{"compound": "Sc2GeSb2Te7", "space_group": "P-3m1", "system": "neutral O in an interstitial position (O_i), 36-atom cell, from the pure elements", "method": "r2SCAN", "remark": "doubtful: it includes the strain energy of another functional's geometry", "defect formation enthalpy ΔH_f [eV]": -2.75}
{"compound": "In7GaAs6Sb2", "space_group": "Pm", "system": "neutral vacancy on the In sublattice (V_In) (site 2 of 7), 32-atom cell, from the pure elements", "method": "HSE06", "remark": "doubtful: it includes the strain energy of another functional's geometry", "defect formation enthalpy ΔH_f [eV]": 3.35}
{"compound": "In2Ga2AsSb3", "space_group": "Amm2", "system": "neutral As vacancy, 32-atom cell, from the pure elements", "method": "PBEsol", "defect formation enthalpy ΔH_f [eV]": 2.24}
{"compound": "Ba2SrPbSe4", "space_group": "P2/m", "system": "neutral Pb on the Se site (Pb_Se) (next to 3 Ba, 2 Pb and 1 Sr), 32-atom cell, from the pure elements", "method": "r2SCAN+rVV10", "defect formation enthalpy ΔH_f [eV]": 4.30}
{"compound": "NaAg2SbBr6", "space_group": "R3", "system": "neutral Na on the Ag site (Na_Ag) (site 2 of 2), 30-atom cell, from the pure elements", "method": "HSE06", "remark": "doubtful: it includes the strain energy of another functional's geometry", "defect formation enthalpy ΔH_f [eV]": -2.41}
{"compound": "Cs2PSe5", "space_group": "P-1", "system": "neutral vacancy on the Se sublattice (V_Se) (site 5 of 5), 32-atom cell, from the pure elements", "method": "HSE06", "remark": "doubtful: it includes the strain energy of another functional's geometry", "defect formation enthalpy ΔH_f [eV]": 0.39}
{"compound": "SrRh4Si3", "space_group": "P4/mmm", "system": "neutral vacancy on the Si sublattice (V_Si) (8-fold site), 32-atom cell, from the pure elements", "method": "r2SCAN", "defect formation enthalpy ΔH_f [eV]": 5.01}
{"compound": "Rh2ZnB", "space_group": "P21/m", "system": "neutral vacancy on the Zn sublattice (V_Zn), 32-atom cell, from the pure elements", "method": "HSE06", "remark": "doubtful: it includes the strain energy of another functional's geometry", "defect formation enthalpy ΔH_f [eV]": 2.33}
{"compound": "Ca3Pt2Ga9", "space_group": "C2/m", "system": "neutral vacancy on the Ga sublattice (V_Ga) (5-fold site), 28-atom cell, from the pure elements", "method": "PET-MAD-S 1.6 (machine-learned potential)", "defect formation enthalpy ΔH_f [eV]": 1.04}
{"compound": "HgZnS2", "space_group": "Pm", "system": "neutral S vacancy (site 5 of 6), 24-atom cell, from the pure elements", "method": "PBEsol", "defect formation enthalpy ΔH_f [eV]": 1.30}
{"compound": "Y4Rh3Au", "space_group": "P4/mmm", "system": "neutral Au-on-Rh antisite (site 1 of 2), 32-atom cell, from the pure elements", "method": "r2SCAN", "defect formation enthalpy ΔH_f [eV]": 0.02}
{"compound": "Ga7P2As5", "space_group": "I-4m2", "system": "neutral vacancy on the As sublattice (V_As) (site 2 of 3), 28-atom cell, from the pure elements", "method": "r2SCAN+D3(BJ)-ATM", "remark": "doubtful: it includes the strain energy of another functional's geometry", "defect formation enthalpy ΔH_f [eV]": 3.42}
{"compound": "Pt4AgZn5", "space_group": "P4/mmm", "system": "neutral vacancy on the Ag sublattice (V_Ag), 40-atom cell, from the pure elements", "method": "r2SCAN", "defect formation enthalpy ΔH_f [eV]": 0.54}
{"compound": "In3Al3P2Sb4", "space_group": "P1", "system": "neutral P on the Al site (P_Al) (site 1 of 3), 24-atom cell, from the pure elements", "method": "WC", "remark": "doubtful: it includes the strain energy of another functional's geometry", "defect formation enthalpy ΔH_f [eV]": 1.87}
{"compound": "Ga2Al6As5Sb3", "space_group": "Cm", "system": "neutral As on the Ga site (As_Ga) (next to 2 As and 2 Sb), 32-atom cell, from the pure elements", "method": "PET-OMat-S (machine-learned potential)", "defect formation enthalpy ΔH_f [eV]": 1.41}
{"compound": "Pt7PdGe3Si5", "space_group": "Pm", "system": "neutral vacancy on the Ge sublattice (V_Ge) (next to 2 Ge, 2 Pd and 4 Pt), 32-atom cell, from the pure elements", "method": "r2SCAN", "defect formation enthalpy ΔH_f [eV]": 0.49}
{"compound": "Ca3RhGa3Ge2", "space_group": "P-62m", "system": "neutral Ge vacancy, 27-atom cell, from the pure elements", "method": "PBEsol", "defect formation enthalpy ΔH_f [eV]": 1.13}
{"compound": "MgCdZn4O6", "space_group": "P3", "system": "neutral O vacancy (next to 1 Cd, 1 Mg and 2 Zn), 36-atom cell, from the pure elements", "method": "r2SCAN", "defect formation enthalpy ΔH_f [eV]": 4.04}
{"compound": "Cd2Hg4Se3Te3", "space_group": "Cm", "system": "neutral Se on the Te site (Se_Te) (next to 1 Cd and 3 Hg), 36-atom cell, from the pure elements", "method": "rev-vdW-DF2", "defect formation enthalpy ΔH_f [eV]": 0.01}
{"compound": "Ta2NbNi3Al6", "space_group": "Cm", "system": "neutral Nb-on-Al antisite (site 3 of 6), 36-atom cell, from the pure elements", "method": "vdW-DF2", "remark": "doubtful: it includes the strain energy of another functional's geometry", "defect formation enthalpy ΔH_f [eV]": 0.02}
{"compound": "CaYAgIn", "space_group": "F-43m", "system": "neutral vacancy on the Ag sublattice (V_Ag), 32-atom cell, from the pure elements", "method": "PBEsol", "defect formation enthalpy ΔH_f [eV]": 1.18}
{"compound": "Pt2B", "space_group": "Fddd", "system": "neutral native Pt interstitial (Pt_i), 24-atom cell, B-rich", "method": "r2SCAN", "defect formation enthalpy ΔH_f [eV]": 3.25}
{"compound": "KBaVF6", "space_group": "P3m1", "system": "neutral vacancy on the F sublattice (v_F) (site 2 of 2), 27-atom cell, from the pure elements", "method": "r2SCAN+D3(BJ)", "remark": "doubtful: it includes the strain energy of another functional's geometry", "defect formation enthalpy ΔH_f [eV]": 5.60}
{"compound": "Pt2PdAl", "space_group": "P4/mbm", "system": "neutral Pd on the Al site (Pd_Al), 32-atom cell, from the pure elements", "method": "r2SCAN+SOC", "remark": "doubtful: it includes the strain energy of another functional's geometry", "defect formation enthalpy ΔH_f [eV]": 3.12}